crystal	space group	case	expt.	method	remark	result
TaSnS2	P6_3/mmc, No. 194	(11-20) facet, film thickness 4.9 Å	-	DFT (PBEsol)	-	mean NN distance 2.488 angstrom; geometric slab thickness excluding atomic radii 3.566 angstrom; separation of the closest pair of atoms 2.358 angstrom
Au	Fm-3m, No. 225	-	bulk modulus 165 GPa	PET-OMat-S (machine-learned potential)	-	incompressibility 131 GPa
CuAlHfTiO6	R3, No. 146	-	-	DFT (PBE)	-	polycrystalline shear modulus in the Voigt-Reuss-Hill approximation 63.02 GPa; VRH Young's modulus 168.3 GPa; stiffness matrix element C11 305.7 GPa; stiffness matrix element C12 176.9 GPa; stiffness matrix element C13 91.83 GPa; stiffness matrix element C33 238.0 GPa
Ba2YNbO6	-	(110) surface slab, about 9 Å thick, with selenium in place of the outermost oxygen	-	r2SCAN meta-GGA	doubtful	mean density of states in a window of roughly ±0.2 eV centred on EF 0.378 states/eV per atom
KSnAs	-	(10-10) surface slab, about 7 Å thick, with antimony in place of the outermost arsenic	-	PBE0@PBE	-	calculated bandgap energy 1.40 eV
ordered Sn0.5Ge0.5O2	Cmmm, No. 65	-	-	DFT (PBEsol)	-	unit-cell edge length a 6.451 angstrom; b-axis lattice constant 6.562 angstrom; lattice constant c 3.060 angstrom; theoretical density 6.547 g cm⁻³; mean NN distance 1.929 angstrom; separation of the closest pair of atoms 1.883 angstrom
MoB-type WB	-	-	-	r2SCAN meta-GGA	-	mean density of states in a window of roughly ±0.4 eV centred on EF 0.291 states/eV per atom
W2B	I4/mcm, No. 140	with -2% equibiaxial strain applied parallel to (001)	-	LAK	-	mean density of states in a window of roughly ±0.4 eV centred on EF 0.472 states/eV per atom